Computed values

r²SCAN run on RuO₂ (P4₂/mnm, no. 136), rutile-type structure, uniaxial tension along [100], other stresses relaxed (remark: run without spin, though a magnetic state lies lower at the highest stress; past the first instability in r2SCAN) finished: Ru-O bond length (most elongated bond of this type) under a tensile strain of 32.5% = 2.262 angstrom